Calculated properties

| crystal | space group | case | method | remark | result |
|---|---|---|---|---|---|
| GeSe | - | atomically thin sheet, uniaxial strain of -0.8% in the sheet plane, transverse to the shortest primitive vector | LAK | doubtful | hole eff. mass (directional harmonic avg.) 1.549 m_e |
| InAlO3 (indium aluminum oxide) | C2/m | - | r²SCAN | doubtful | hole eff. mass (directional harmonic avg.) 1.031 m_e |
| AsAl2BN4 | Cm | at 2 GPa | SCAN | - | hole eff. mass (directional harmonic avg.) 1.019 m_e |
| InGa3TeSe3 | P3m1 | - | PBE+D3 | - | hole eff. mass (directional harmonic avg.) 0.131 m_e |
| In2Ga2Al3P7 (indium gallium aluminum phosphide) | I-4m2 | under uniaxial strain of -1% in the [001] direction | PBEsol | - | hole eff. mass (directional harmonic avg.) 0.258 m_e; E_strain 0.523 meV per atom; stress along the uniaxial loading direction (positive for tension) -0.746 GPa |
| SiO2 | Ima2 | biaxially strained by +0.8% in the (001) plane | GLLB-SC | doubtful | hole eff. mass (directional harmonic avg.) 4.776 m_e |
| CuAuRe2O8 (copper gold rhenium oxide) | I-4 | - | PW91 | doubtful | hole eff. mass (directional harmonic avg.) 3.061 m_e |
| ZrSi2N4 | Pm | under uniaxial strain of -1.2% in the [010] direction | PBE | doubtful | hole eff. mass (directional harmonic avg.) 1.452 m_e |
| Ba3SnTi2O9 (barium tin titanium oxide) | Cmm2 | - | r²SCAN | doubtful | hole eff. mass (directional harmonic avg.) 1.183 m_e |
| hexagonal La2O3 | - | biaxially strained by -1.5% in the (11-20) plane | PBE | doubtful | hole eff. mass (directional harmonic avg.) 1.529 m_e |
| B2Al2P3As | Amm2 | - | r²SCAN | - | hole eff. mass (directional harmonic avg.) 0.301 m_e |
| Ga2AlN3 (gallium aluminum nitride) | I-4m2 | - | LDA | - | hole eff. mass (directional harmonic avg.) 0.493 m_e; GH 115.1 GPa; aggregate Young's modulus Y (VRH) 289.7 GPa; C11 390.5 GPa; C12 56.41 GPa |
| BaSrZr2O6 | Amm2 | +1.5% uniaxial strain along [010] | LDA | - | hole eff. mass (directional harmonic avg.) 1.264 m_e |
| ordered Sc0.5In0.5N | C2/m | biaxially strained by +4.5% in the (001) plane | r²SCAN | - | hole eff. mass (directional harmonic avg.) 0.602 m_e; mean in-plane stress σ∥ (positive = tensile) 11.74 GPa |
| In3GaAl2N6 (indium gallium aluminum nitride) | P3m1 | under uniaxial strain of +0.75% in the [1-100] direction | PBEsol | - | hole eff. mass (directional harmonic avg.) 0.514 m_e; E_strain 0.428 meV per atom; stress along the uniaxial loading direction (positive for tension) 1.504 GPa |
| AlGaO3 (aluminum gallium oxide) | R3c | biaxially strained by +3.6% in the (0001) plane | LDA | doubtful | hole eff. mass (directional harmonic avg.) 0.937 m_e |